Simulation summary

At the r²SCAN level, Ce_Zn-doped Zn<sub>2</sub>SnO<sub>4</sub> (P<sub>4122</sub>) at 12.5% site fraction, 3.1×10²¹ Ce/cm³ (neutral dopants periodically arranged on sites with 4-fold oxygen coordination, undoped lattice constants from r2SCAN, SOC omitted) (remark: not checked against measurements) shows a fraction of the conduction band edge state on cerium of 2.5 % and an E<sub>c</sub>(minority spin) − E<sub>c</sub>(majority spin) of 0.019 eV.